Computed values

the gas-phase dissociation SiCpF⁺ → SiF + Cp⁺
functional: ωB97M-V//ωB97X-D3(BJ)
remark: not checked against measurements
E_diss at 0 K: 3.37 eV

cleavage of free TaCl(NH2)⁺ into TaCl and NH2 with the charge remaining on TaCl
functional: ωB97M-V//ωB97X-D3(BJ)
remark: not checked against measurements; a ground state's spin is unsure
E_diss at 0 K: 4.97 eV

anion dissociation (Ti(SiH3)Cl3⁻ → Ti(SiH3)Cl2 + Cl⁻, gas phase)
functional: ωB97M-V//ωB97X-D3(BJ)
remark: not checked against measurements; unsure, as CCSD(T) disagrees
E_diss at 0 K: 3.38 eV

gas-phase dissociation Sn(nBu)Cl3⁺ → Sn(nBu)Cl2⁺ + Cl
functional: ωB97M-V//ωB97X-D3(BJ)
remark: not checked against measurements
E_diss at 0 K: 1.32 eV

breakup of the free In(SH)3⁻ ion into separated In(SH)2 and SH⁻ fragments
functional: ωB97M-V//ωB97X-D3(BJ)
remark: not checked against measurements
E_diss at 0 K: 2.32 eV

gas-phase dissociation MoOCl(OiPr)⁻ → MoCl(OiPr)⁻ + O
functional: ωB97M-V//ωB97X-D3(BJ)
remark: not checked against measurements
E_diss at 0 K: 6.80 eV

rearranged SbHBr2⁺ → SbHBr + Br⁺ (gas phase)
functional: ωB97M-V//ωB97X-D3(BJ)
remark: not checked against measurements
E_diss at 0 K: 5.34 eV

gas-phase dissociation Mo(NtBu)(OH)2⁺ → Mo(OH)2⁺ + NtBu
functional: ωB97M-V//ωB97X-D3(BJ)
remark: not checked against measurements
E_diss at 0 K: 5.00 eV

anion dissociation (LaH2(OH)⁻ → LaH(OH) + H⁻, gas phase)
functional: ωB97M-V//ωB97X-D3(BJ)
remark: not checked against measurements
E_diss at 0 K: 2.73 eV

Ta(O)H⁺ → TaO⁺ + H (gas phase)
functional: ωB97M-V//ωB97X-D3(BJ)
remark: not checked against measurements; a ground state's spin is unsure
E_diss at 0 K: 2.79 eV

gas-phase dissociation GaMe2(OMe)⁺ → GaMe2 + OCH3⁺ (rearranged)
functional: ωB97M-V//ωB97X-D3(BJ)
remark: not checked against measurements
E_diss at 0 K: 2.39 eV

the gas-phase dissociation CuH(acac)⁻ → CuH + acac⁻, acac: acetylacetonato
functional: ωB97M-V//ωB97X-D3(BJ)
remark: not checked against measurements; the double hybrid and the other functionals disagree
E_diss at 0 K: 1.75 eV

removal of one neutral oxygen atom from a free, rearranged InOBr⁺ ion to leave InBr⁺
functional: ωB97M-V//ωB97X-D3(BJ)
remark: not checked against measurements
E_diss at 0 K: 2.78 eV

gas-phase dissociation Mo(EtCp)2H2⁻ → Mo(EtCp)2H⁻ + H
functional: ωB97M-V//ωB97X-D3(BJ)
remark: not checked against measurements; the ion is at best metastable
E_diss at 0 K: 1.65 eV

gas-phase dissociation NiPr2⁻ → NiPr + iPr⁻, parent molecule: diisopropylaminyl radical
functional: ωB97M-V//ωB97X-D3(BJ)
remark: not checked against measurements
E_diss at 0 K: 4.10 eV

the gas-phase dissociation CrOCl2⁺ → CrCl2 + O⁺
functional: ωB97M-V//ωB97X-D3(BJ)
remark: not checked against measurements; unsure, as CCSD(T) disagrees
E_diss at 0 K: 7.45 eV